First-principles data

HSE06 hybrid DFT predicts that Ni incorporated on the Li sublattice (site 3 of 3) in monoclinic Li<sub>4</sub>H<sub>8</sub>O<sub>4</sub>Br<sub>3</sub>Cl (space group Pm) (dopant: Ni, 25%) has a calculated largest energy gap near the Fermi level of 1.589 eV, a calculated ε(lowest unoccupied) − ε(highest occupied) of 1.589 eV, a total spin magnetic moment of the cell of 1 μB and a highest spin moment of any atom of 0.939 μB.

EAM (force field) predicts that orthorhombic Pd<sub>3</sub>Au<sub>2</sub>Ag (space group Amm2) has a bulk modulus of 167 GPa.